Calculated properties

## ordered BiSbS1.5Te1.5 [C2/m]
r²SCAN+D3(BJ) results
unit cell dimension a: 7.180 Å
b: 4.145 Å
lattice constant c: 19.76 Å

## Bi2 Mg1 Te4, substitutional Zr on the Bi site in a sheet, sublattice concentration 1/8
r2SCAN meta-GGA results
remark: doubtful
total magnetization of the cell: 1 μB

## Co1 I1 N2 O2 [Pnma]
HSE06+D3(BJ) results
calculated largest gap near EF: 2.489 eV
calculated gap between the highest occupied and lowest unoccupied levels: 2.489 eV

## HfTiZr2Co2Si4 [C222]
r2SCAN meta-GGA results
formation energy: -0.54 eV per atom

## As3 Ga7 P2 Sb2 [P1]
r2SCAN meta-GGA results
unit cell dimension a: 4.058 Å
b: 5.728 Å
lattice constant c: 14.64 Å

## Cd3SbBr3 [Pm-3m]
DFT (PBEsol) results
average DOS within approximately ±0.4 eV of the Fermi level: 0.211 states/eV per atom
GH: 18.36 GPa
E_Hill: 48.74 GPa
elastic stiffness constant C11: 90.56 GPa
elastic stiffness constant C12: 25.29 GPa
elastic stiffness constant C44: 12.24 GPa

## Cs2PbZn2S4 [C2/m], Sb substituting for S (3-fold site), 1 in 12
r²SCAN+rVV10 results
total magnetization of the cell: 1 μB
largest local magnetic moment (spin contribution): 0.162 μB

## Al3 Co1 Rh1 Ru1 [P3m1], substitutional Si on the Al site (next to 6 Al, 3 Co, 2 Rh and 3 Ru), sublattice concentration 1/18
DFT (PBEsol) results
average DOS within approximately ±0.4 eV of the Fermi level: 0.267 states/eV per atom

## Ba3 Ni1 O9 Sb2 [P-3m1], neutral Ba vacancy (site 1 of 2), supercell of 30 atoms
HSE06 hybrid DFT results
calculated largest gap near EF: 1.403 eV
calculated gap between the highest occupied and lowest unoccupied levels: 0.055 eV
total magnetization of the cell: 6 μB
largest local magnetic moment (spin contribution): 1.834 μB

## C5 Mo1 Si3 W1 [Cm]
OFR2 results
average DOS within approximately ±0.4 eV of the Fermi level: 0.348 states/eV per atom

## Ag5 Au7 [C2/m]
r2SCAN meta-GGA results
formation energy: -0.07 eV per atom

## Ag2 Al7 (11-20) [P-31m], film thickness 5.1 Å
SevenNet-0 (machine-learned potential) results
surface formation energy: 0.66 J/m^2

## Al1 Ca1 La1 S4 [P2_1/m]
r2SCAN meta-GGA results
average volume per atom: 23.5 Å³ per atom

## high-temperature La2WO6 (010), film thickness 8.8 Å
HISS+SOC results
remark: doubtful: it includes the strain energy of another functional's geometry
surface formation energy: 0.67 J/m^2

## Mo8 Pt3 W1 [P2/m]
DFT (PBEsol) results
average DOS within approximately ±0.4 eV of the Fermi level: 0.834 states/eV per atom

## Ru2Rh3CoAl6 [Fmmm], Ga substituting for Al (next to 4 Rh and 4 Ru), 1 in 12
r2SCAN meta-GGA results
remark: doubtful
average DOS within approximately ±0.4 eV of the Fermi level: 0.257 states/eV per atom

## In1 Mg2 Y3 (11-20) [P-3m1], film thickness 10.6 Å
rev-vdW-DF2 results
average DOS within approximately ±0.2 eV of the Fermi level: 1.173 states/eV per atom

## Ag4 Al2 Co1 Mn1 S8 [C2]
r2SCAN meta-GGA results
average volume per atom: 21.0 Å³ per atom

## ordered PbS0.5Se0.5 (001) [P4/nmm], film thickness 12.3 Å
DFT (PBEsol) results
electron affinity χ: 3.58 eV

## Fe8 Ni1 Pd1 Pt2 [C2/m]
DFT (PBEsol) results
average DOS within approximately ±0.4 eV of the Fermi level: 0.994 states/eV per atom
electron spin polarization in an energy window around EF: -30.34 %
largest local magnetic moment (spin contribution): 2.648 μB
energy relative to the composition-weighted average of Fe4PtNi and Fe4PtPd in their Cmmm forms: 8.815 meV atom⁻¹

## ordered Ga0.75Al0.25P0.5Sb0.5 [Pm], neutral Sb vacancy (next to 1 Al and 3 Ga), supercell of 32 atoms
evGW0@r²SCAN results
calculated largest gap near EF: 0.326 eV
calculated gap between the highest occupied and lowest unoccupied levels: 0.326 eV

## C14 Mg2Lu (10-10), film thickness 10.2 Å
HSE06 hybrid DFT results
average DOS within approximately ±0.2 eV of the Fermi level: 0.674 states/eV per atom

## Ge1 Pd2 [P31m]
r²SCAN+D3(BJ)+SOC results
average DOS within approximately ±0.4 eV of the Fermi level: 0.240 states/eV per atom

## NiZn2Al6 [P-62m], (10-10) surface, 6.0 Å film
r²SCAN+rVV10 results
calculated bandgap energy: 0.00 eV

## Na2TcI6 [R-3], sheet, 1 layer
r²SCAN+rVV10 results
cleavage energy: 0.27 J/m^2

## Al2 Ge1 N4 Zn1 [I-42m], substitutional Bi on the Ge site, sublattice concentration 1/5
DFT-LDA results
total magnetization of the cell: 0.925 μB
largest local magnetic moment (spin contribution): 0.135 μB

## InGa4AsSb4 [Cm], (010) surface, 4.3 Å film
DFT (PBEsol) results
calculated lowest direct bandgap: 1.303 eV

## Mo2 Ta3 W2 (010) [P-1], film thickness 17.9 Å
HSE06 hybrid DFT results
average DOS within approximately ±0.2 eV of the Fermi level: 0.569 states/eV per atom

## Ir1 Mo1 O5 [Amm2], substitutional Ta on the Ir site, sublattice concentration 1/4
MS-PBEl results
remark: doubtful: it includes the strain energy of another functional's geometry
ΔE_sub: -7.68 eV

## La8 P4 S1 Se2 [C2/m]
HSE06 hybrid DFT results
average volume per atom: 28.9 Å³ per atom

## K2LiGaAs2 [Cmce], (110) surface, 14.4 Å film
PBEsol+D3(BJ) results
E_vac − E_VBM: 3.40 eV

## Pt1 Ru1 W2 (100) [I4/mmm], film thickness 3.9 Å
DFT (PBEsol) results
average DOS within approximately ±0.2 eV of the Fermi level: 0.835 states/eV per atom